[DFT (r2SCAN)] KV₅Se₈ (space group Cm): electrons per atom (filled shells, K 3p) = 6.0, band centre from the valence band top (filled shells, K 3p) = -14.60 eV, electrons per atom (filled shells, V 3d) = 3.7, band centre from the valence band top (filled shells, V 3d) = -1.88 eV, electrons per atom (filled shells, Se 4p) = 4.7, band centre from the valence band top (filled shells, Se 4p) = -3.22 eV
[DFT (r2SCAN)] Hf₄AgAuN₂ (space group Amm2): electrons per atom (filled shells, Hf 5d) = 2.8, band centre from the Fermi level (filled shells, Hf 5d) = -3.03 eV, electrons per atom (filled shells, Ag 4d) = 9.7, band centre from the Fermi level (filled shells, Ag 4d) = -5.37 eV, electrons per atom (filled shells, Au 5d) = 9.5, band centre from the Fermi level (filled shells, Au 5d) = -5.10 eV
[r2SCAN+rVV10] Ba₂MgSb₂ (space group Ibam): electrons per atom (filled shells, Ba 5p) = 6.0, band centre from the valence band top (filled shells, Ba 5p) = -13.59 eV, electrons per atom (filled shells, Sb 5s) = 1.8, band centre from the valence band top (filled shells, Sb 5s) = -8.26 eV, electrons per atom (filled shells, Sb 5p) = 5.0, band centre from the valence band top (filled shells, Sb 5p) = -1.36 eV
[DFT (r2SCAN)] TlCoNbS₃ (space group P2₁/m): electrons per atom (filled shells, Tl 6s) = 1.8, band centre from the valence band top (filled shells, Tl 6s) = -5.48 eV, electrons per atom (filled shells, Tl 6p) = 0.9, electrons per atom (filled shells, Co 3d) = 7.7, band centre from the valence band top (filled shells, Co 3d) = -2.40 eV, electrons per atom (filled shells, Nb 4d) = 4.0
[r2SCAN+U] Rb4K2Fe2O5 (space group C2/m): electrons per atom (filled shells, O 2p) = 5.3, band centre from the valence band top (filled shells, O 2p) = -1.89 eV
[DFT (r2SCAN)] MgNbPd6 (space group P4/mmm): electrons per atom (filled shells, Nb 4d) = 3.9, band centre from the Fermi level (filled shells, Nb 4d) = -3.16 eV, electrons per atom (filled shells, Pd 4d) = 9.3, band centre from the Fermi level (filled shells, Pd 4d) = -2.89 eV
[r2SCAN+rVV10] BaAg2VSe3S (space group P1): electrons per atom (filled shells, Ag 4d) = 9.8, band centre from the Fermi level (filled shells, Ag 4d) = -4.30 eV, electrons per atom (filled shells, Ba 5p) = 6.0, band centre from the Fermi level (filled shells, Ba 5p) = -13.33 eV, electrons per atom (filled shells, V 3d) = 3.7, band centre from the Fermi level (filled shells, V 3d) = -2.58 eV
[DFT (r2SCAN)] ErAl₂Ge₂ (space group P3̄m1): electrons per atom (filled shells, Er 5d) = 2.2, band centre from the Fermi level (filled shells, Er 5d) = -3.27 eV, electrons per atom (filled shells, Al 3p) = 1.8, band centre from the Fermi level (filled shells, Al 3p) = -5.32 eV, electrons per atom (filled shells, Ge 4s) = 1.2, band centre from the Fermi level (filled shells, Ge 4s) = -9.73 eV
[r2SCAN+rVV10] KYMgBr₆ (space group P3̄1c): electrons per atom (filled shells, K 3p) = 6.0, band centre from the valence band top (filled shells, K 3p) = -11.57 eV, electrons per atom (filled shells, Y 4d) = 1.6, electrons per atom (filled shells, Br 4p) = 5.6, band centre from the valence band top (filled shells, Br 4p) = -1.10 eV
[r2SCAN+rVV10] Ba₆Bi₂IBr₃ (space group C2/m): electrons per atom (filled shells, Ba 5p) = 5.9, band centre from the Fermi level (filled shells, Ba 5p) = -14.95 eV, electrons per atom (filled shells, Bi 6s) = 1.8, band centre from the Fermi level (filled shells, Bi 6s) = -10.43 eV, electrons per atom (filled shells, Bi 6p) = 5.0, band centre from the Fermi level (filled shells, Bi 6p) = -1.96 eV
[r2SCAN+rVV10] Ba₅PbI₄ (space group I4/m): electrons per atom (filled shells, Ba 5p) = 6.0, band centre from the Fermi level (filled shells, Ba 5p) = -15.02 eV, electrons per atom (filled shells, Pb 6s) = 1.8, band centre from the Fermi level (filled shells, Pb 6s) = -8.12 eV, electrons per atom (filled shells, Pb 6p) = 4.5, band centre from the Fermi level (filled shells, Pb 6p) = -1.22 eV
[r2SCAN+rVV10] Na₃Tl₃HgCl₈ (space group R3̄m): electrons per atom (filled shells, Tl 6s) = 1.9, band centre from the valence band top (filled shells, Tl 6s) = -3.11 eV, electrons per atom (filled shells, Tl 6p) = 0.8, electrons per atom (filled shells, Hg 5d) = 10, band centre from the valence band top (filled shells, Hg 5d) = -5.42 eV, electrons per atom (filled shells, Cl 3p) = 5.6